Simulation summary

L12 TiCo3 in Pm-3m, +3% biaxial strain in the (110) plane, other dimensions held | MVS (remark: doubtful) | net magnetization 0.7 Bohr magnetons per atom
Ba2ZrSnO6 in #123 | LDA | electron effective mass m* 0.32 m₀
CrMn2AuN in #123 | r2SCAN | net magnetization 2.1 Bohr magnetons per atom
Ti3Nb3Pd2 in #155 | HSE06 | average DOS within approximately ±0.2 eV of the Fermi level 0.503 states/eV per atom